Computed values

Compound; Space group; Functional; Volume [Å³ per atom]
Ti2Sc2Mg2O9; P-3c1, No. 165; HSE; 11